{"formula": "Ir2CoPt", "sg": "P4mm", "case": "(110) facet, t_film = 5.7 Å", "xc": "vdW-DF2", "remark": "doubtful", "magnetic moment [μB per atom]": 0.29}
{"formula": "Sc2InN3", "sg": "P4/nmm", "case": "(100) surface, 6.4 Å film", "xc": "DFT-HSE06", "calculated smallest direct gap [eV]": 0.819}
{"formula": "Zr2Sb", "sg": "I4/mmm", "case": "(100) facet, t_film = 4.1 Å", "xc": "DFT-HSE06", "calculated band gap [eV]": 0.00}
{"formula": "Y3C", "sg": "Immm", "case": "(010) facet, t_film = 5.0 Å", "xc": "DFT-r2SCAN", "mean distance to the nearest neighbour [Å]": 2.352, "distance between the film's outermost nuclei [Å]": 2.502, "shortest distance between two atoms [Å]": 2.250}
{"formula": "Hf2ZrS4Se2", "case": "Nb-on-Zr substitution (Nb_{Zr}) in a sheet, 1 in every 4 substituted", "xc": "HISS", "ionization energy [eV]": 6.78}
{"formula": "Hf5Te8", "sg": "C2/m", "xc": "MACE-MPA-0 (machine-learned potential)", "volume [Å³ per atom]": 29.0}
{"formula": "Rh7In", "sg": "Fm-3m", "case": "neutral In vacancy, 32-atom cell", "xc": "r2SCAN+rVV10", "density of states within about 0.4 eV of the Fermi level [states/eV per atom]": 1.094}
{"formula": "Ba4Sr2N3H3", "sg": "C2/m", "xc": "DFT-PBEsol", "bulk modulus [GPa]": 37}
{"formula": "1T-TiSSe", "case": "ultrathin sheet, 3-layer", "xc": "rev-vdW-DF2", "remark": "doubtful: the k-mesh, or the interpolation on it, may be too coarse", "density of states within about 0.2 eV of the Fermi level [states/eV per atom]": 0.278}
{"formula": "Zr2NiSi2", "sg": "C2/m", "case": "(010) surface, 7.7 Å film", "xc": "DFT (LDA)", "calculated band gap [eV]": 0.00}
{"formula": "Fe5Ni", "sg": "C2/m", "case": "(010) facet, t_film = 3.6 Å", "xc": "PBEsol+SOC", "remark": "not the ground state", "density of states within about 0.2 eV of the Fermi level [states/eV per atom]": 1.088, "largest spin moment on one atom [μB]": 2.791, "largest orbital moment on one atom, in size [μB]": 0.069}
{"formula": "ReSeTe", "case": "Sb-on-Se substitution (Sb_{Se}) (site 1 of 2) in a sheet, 1 in every 12 substituted", "xc": "SCAN+rVV10", "remark": "doubtful: it includes the strain energy of another functional's geometry", "substitution energy [eV]": 1.44}
{"formula": "SrMgZn", "sg": "P4/nmm", "xc": "DFT-r2SCAN", "density of states within about 0.2 eV of the Fermi level [states/eV per atom]": 0.651}
{"formula": "Y5Cu4Al", "sg": "P4/mmm", "xc": "DFT-PBEsol", "volume [Å³ per atom]": 20.6}
{"formula": "Sc5SeS5", "sg": "P-1", "case": "(010) surface, 5.5 Å film", "xc": "DFT-HSE06", "remark": "doubtful: it includes the strain energy of another functional's geometry", "surface energy [J/m²]": 1.58}
{"formula": "hexagonal tungsten disilicide", "sg": "P6222", "case": "Al-on-Si substitution (Al_{Si}), 1 in every 18 substituted", "xc": "rev-vdW-DF2", "remark": "doubtful: it includes the strain energy of another functional's geometry", "substitution energy [eV]": -0.44}
{"formula": "Cd6S5Se", "sg": "P31m", "case": "neutral Cd vacancy defect (Vac_{Cd}) (site 2 of 3), supercell of 36 atoms", "xc": "PBEsol+SOC", "remark": "doubtful: the moment doesn't fit the electron count, so bands are partly filled on this k-mesh", "net spin moment of the cell [μB]": 1.025, "largest spin moment on one atom [μB]": 0.267, "largest orbital moment on one atom, in size [μB]": 0.006}
{"formula": "Mn5Si3", "sg": "P63/mcm", "xc": "DFT-r2SCAN", "lattice constant a [Å]": 6.676, "lattice constant c [Å]": 4.527, "experimental value": "a = 6.91, c = 4.81 Å (D8_8)"}
{"formula": "ScIn7N8", "sg": "C2/m", "case": "neutral Li interstitial, 32-atom cell, from the pure elements", "xc": "DFT-PBEsol", "formation energy [eV]": 2.18}
{"formula": "PdAu3Ag5Sn3", "sg": "P3m1", "case": "neutral Ag vacancy defect (Vac_{Ag}) (site 3 of 5), relative to the pure elements, supercell of 48 atoms", "xc": "DFT-PBEsol", "formation energy [eV]": 1.24}
{"formula": "Sn2SSe3", "sg": "Pmn21", "xc": "PET-OMat-S+D3(BJ) (machine-learned potential)", "lowest optical phonon at the zone centre (negative if imaginary) [cm⁻¹]": 24.65}
{"formula": "LaInZnTe3", "sg": "P21/m", "xc": "DFT-PBEsol", "formation energy [eV per atom]": -0.76}
{"formula": "BaNi2Si", "sg": "Pmmn", "xc": "MACE-MPA-0 (machine-learned potential)", "bulk modulus [GPa]": 64}
{"formula": "Ta3V2C5", "sg": "C2/m", "case": "(100) facet, t_film = 13.3 Å", "xc": "DFT-HSE06", "density of states within about 0.2 eV of the Fermi level [states/eV per atom]": 0.234}